Calculated properties

| Compound | Symmetry | System | Functional | Remark | Result |
|---|---|---|---|---|---|
| K6InTe4Cl | P63mc | Bi substituting for Te (4-fold site), 1 in 16 | WC | - | net spin moment of the cell 1 μB; largest spin moment on one atom 0.654 μB |
| Co4 Fe1 Pt5 | Pmmm, No. 47 | - | PET-OMat-S (machine-learned potential) | - | shear modulus (Hill average) 95.52 GPa; Young's modulus (Hill average) 237.7 GPa; Poisson's ratio (Hill average) 0.244; longitudinal speed of sound in a polycrystal 4.266 km/s; transverse speed of sound in a polycrystal 2.482 km/s; elastic Debye temperature 343.7 K |
| CaAl2S2Se2 | Cccm | neutral S-on-Se antisite, 56-atom cell | HSE06 | - | calculated widest gap near the Fermi level 4.295 eV; calculated gap between filled and empty levels 4.295 eV |
| Ba1 Ga1 | R-3m, No. 166 | O(i)⁰ defect, 28-atom host supercell | LDA | - | largest spin moment on one atom 0.000 μB |
| cadmium pyrotantalate | C2/m, No. 12 | - | HSE06 | - | median energy of the optical transitions 9.746 eV |
| Nb1 Ti2 Zn1 | I4/mmm, No. 139 | (100) slab, 5.9-Å-thick slab | r²SCAN | - | work function 3.9 eV |
| K1 Na1 O6 Ru2 | C2/c, No. 15 | - | HSE06 | not the ground state | calculated widest gap near the Fermi level 2.303 eV; calculated gap between filled and empty levels 2.303 eV; largest spin moment on one atom 0.487 μB |
| Br1 I1 N2 Sr4 | R-3m, No. 166 | P(N) defect, 1/8 substitution | rev-vdW-DF2 | - | calculated widest gap near the Fermi level 1.687 eV; calculated gap between filled and empty levels 1.687 eV |